DFT results

rock-salt MgO, Re_Mg, charge +2, spin 3/2, about Oh symmetry by DD-PBE0 on HSE06 geometries → total spin population on the Mg atoms 0.02 electrons, total spin population on the O atoms 0.69 electrons, total spin population on the Re atoms 2.28 electrons